Task: estimate the DD-PBE0 on HSE06 geometries result for the V(O)–Mg(In) complex in cubic In₂O₃ (charge +2, spin 1/2, on the In site with 6 O at a mean 2.19 Å, about C1 symmetry, nucleus: In with 5 O at 2.10 to 2.21 Å, 2.61 Å from the atom with the most spin).
Answer: CQ(¹¹⁵In) -135 MHz and spin density integrated over the atom's Voronoi cell -0.003 electrons

Q: What does PBEsol on HSE06 geometries give for the V(Ga) defect in InGaZnO₄ [#10] (Ga and Zn ordered in rows, charge 0, spin 1/2, about C1 symmetry, nucleus: In with 6 O at 2.12 to 2.34 Å, 2.34 Å from the atom with the most spin) (remark: the state is in doubt)?
A: The CQ(¹¹⁵In) is 196 MHz and the spin density integrated over the atom's Voronoi cell is 0.011 electrons.